DFT results

splitting of the Ge–Ge bond of the SiGe model cluster Ge(GeH$_3$)(SiH$_3$)(OH)-GeH$_3$ with water as both reactant and solvent, 3 further explicit waters, in pure water, direct path with no adduct by r²SCAN-D4/SMD//B3LYP-D4 (remark: this method missed its lab check; the change with temperature is unreliable; ωB97M-V's barriers for Ge and SiGe are far above those from measured etch rates) => log10 of the per-bond transition state theory rate in s⁻¹ at 80 °C in pure H2O -9.2, log10 of the per-bond transition state theory rate in s⁻¹ at 160 °C in pure H2O -6.6
Ga–O bond cleavage by F⁻ in the gallium silicate cluster model Ga(OH)$_2$(H$_2$O)-OSi(OH)$_3$ in aqueous solution, 3 further explicit waters, etchant at 1 mol/L, a path on which the metal first binds the new group by LC-ωPBE-D3(BJ)/SMD//B3LYP-D4 (remark: this method missed its lab check; the change with temperature is unreliable; the metal has fewer neighbors than in many solids, so may react far more easily than its film; the metal may hold too few waters; ωB97M-V's barriers on metals are below measured ones; forms with a further bridge, which can be much lower, were left out) => log10 of the Eyring rate constant per bond (s⁻¹) at 80 °C and 1 M etchant 4.4
reaction in water in which HF, acting with acetic acid, cleaves the Si–O bond of a Si(OSiH$_3$)F$_2$-OSiH$_3$ cluster used to model SiO$_2$, 3 further explicit waters, etchant at 1 mol/L, its parts already together, associative path by LC-ωPBE-D3(BJ)/SMD//B3LYP-D4 (remark: this method missed its lab check; the change with temperature is unreliable) => log10(k$_{Eyring}$/s⁻¹) per bond at 80 °C with 1 mol/L pre-associated etchant 5.1
NH$_2$O⁻-induced Si–Si cleavage of Si(SiH$_3$)(OH)$_2$-SiH$_3$ in water (cluster model for Si), 3 further explicit waters, etchant at 1 mol/L, associative path by PBE0-D3(BJ)/SMD//B3LYP-D4 (remark: this method missed its lab check; the change with temperature is unreliable) => log10 of the Eyring rate constant per bond (s⁻¹) at 80 °C and 1 M etchant 6.9
aqueous cleavage of the Sb-O bond of Sb(OH)2-OSb(OH)2 (a cluster model of the native oxide of a III-V compound of Sb) by water, 3 further explicit waters, in pure water, associative path by r²SCAN-D4/SMD//B3LYP-D4 (remark: this method missed its lab check; the change with temperature is unreliable) => log10 of the per-bond transition state theory rate in s⁻¹ at 80 °C in pure H2O 3.8, log10 of the per-bond transition state theory rate in s⁻¹ at 160 °C in pure H2O 3.6
attack of HF on Si(OH)$_3$-OHf(OH)$_3$ (a cluster representing hafnium silicate) that breaks the Si–O bond in water, 3 further explicit waters, etchant at 1 mol/L, associative path by LC-ωPBE-D3(BJ)/SMD//B3LYP-D4 (remark: this method missed its lab check; the change with temperature is unreliable; the metal has fewer neighbors than in many solids, so may react far more easily than its film; the metal may hold too few waters; forms with a further bridge, which can be much lower, were left out) => log10 of the Eyring rate constant per bond (s⁻¹) at 80 °C and 1 M etchant 3.5
the aqueous cleavage of the Ga-As bond of Ga(OH)2(H2O)-AsH2 (a cluster model of GaAs) by acid hydrolysis with H3O⁺, 4 further explicit waters, etchant at 1 mol/L, hydrolysis by r²SCAN-D4/SMD//B3LYP-D4 (remark: this method missed its lab check; the change with temperature is unreliable; the metal has fewer neighbors than in many solids, so may react far more easily than its film; the metal may hold too few waters; ωB97M-V's barriers on metals are below measured ones) => log10 of the Eyring rate constant per bond (s⁻¹) at 80 °C and 1 M etchant 3.5, log10 of the Eyring rate constant per bond (s⁻¹) at 160 °C and 1 M etchant 5.2
cleavage of the Si–O bond in the borosilicate glass model cluster SiF$_3$–OB(OH)$_2$ by aqueous F⁻, 3 further explicit waters, etchant at 1 mol/L, associative path by ωB97M-V/C-PCM//B3LYP-D4 (remark: this method missed its lab check; the change with temperature is unreliable) => log10 of the Eyring rate constant per bond (s⁻¹) at 80 °C and 1 M etchant 6.1